Simulation summary

r2SCAN meta-GGA gives non-defect O atom near the interface of a-InGaZnO<sub>4</sub> with an a-Al<sub>2</sub>O<sub>3</sub> overlayer (6.4 Å into the amorphous InGaZnO4 from interface 1, total charge +1, reaction: among the atoms of O-H, a step that breaks In-O, Zn-O and O-H and forms Zn-O and O-H) (remark: one path at one site in one model; not checked against measurements) a reaction energy (final less initial state) of 0.33 eV.